| formula | symmetry | case | theory | remark | mean distance to the nearest neighbour [Å] | distance between the film's outermost nuclei [Å] | shortest distance between two atoms [Å] |
|---|---|---|---|---|---|---|---|
| InAlN2 | I-42d | (110) surface, 6.6 Å film | DFT-PBEsol | - | 1.903 | 5.329 | 1.800 |
| Ag2Cu3Al5 | C2/m | (010)-oriented surface, 8.3 Å thick layer | DFT-PBEsol | - | 2.508 | 6.462 | 2.432 |
| FeCl2 | P42/mnm | (100)-oriented surface, 11.9 Å thick layer | DFT-PBE | not the ground state | 2.374 | 11.96 | 2.371 |
| NiAgCu4 | Cm | (010)-oriented surface, 7.4 Å thick layer | DFT-PBE | - | 2.516 | 5.869 | 2.463 |